First-principles data

compound  space group  theory  volumetric mass density [g/cm3]  ΔE vs. competing phases [meV per atom]  cohesive energy Ec [eV per atom]  experimental value
monoclinic Li2SnS3 (lithium tin sulfide)  #15  r2SCAN+rVV10  3.53  -23  3.72  density 3.507 g/cm³ (monoclinic, X-ray density)